According to HSE06, a silicon atom occupying an oxygen lattice site in α-PbO2-type SnO2 (1 in 16) has a theoretical energy gap between occupied and unoccupied states of 1.217 eV.
According to HSE12, PdTe2O5 (C2/c) has a theoretical maximum gap around the Fermi energy of 3.356 eV and a theoretical energy gap between occupied and unoccupied states of 3.356 eV.
According to r2SCAN, an oxygen atom occupying a nitrogen lattice site (site 2 of 8) in Zn3In2Ge3N8 (Pm, monoclinic) (1 in 16) has a theoretical energy gap between occupied and unoccupied states of 0.000 eV.
At the SevenNet-0+D3(BJ) (machine-learned potential) level, a neutral gallium vacancy (site 6 of 6) in Ga6AlSb7 (Cm, monoclinic) (42-atom cell, from the pure elements) shows an E_f of 1.2 eV.